{"compound": "zinc-blende Ge0.5Si0.5", "system": "substitutional Mg on the Si site, ordered host lattice, charge-neutral defect with 2 unpaired electron spins, N_defect = 1 x 10^20 cm^-3", "method": "r²SCAN + T-matrix and Boltzmann transport", "remark": "this method missed its lab check; leaves out scattering by the defect's spin or reorientation; the change in the bonds probably reaches beyond the atoms calculated; rough, as its electronic state depends on the k-points; the real, disordered material conducts heat much less well; sensitive to a small gap between the defect's levels", "⟨τph-def⁻¹⟩ at 0.5 THz (IFC perturbation only) [ns⁻¹]": 0.048, "⟨τph-def⁻¹⟩ at 1 THz (IFC perturbation only) [ns⁻¹]": 0.86, "⟨τph-def⁻¹⟩ at 1.5 THz (IFC perturbation only) [ns⁻¹]": 6.2, "⟨τph-def⁻¹⟩ at 2 THz (IFC perturbation only) [ns⁻¹]": 120, "⟨τph-def⁻¹⟩ at 3 THz (IFC perturbation only) [ns⁻¹]": 100, "⟨τph-def⁻¹⟩ at 4 THz (IFC perturbation only) [ns⁻¹]": 83}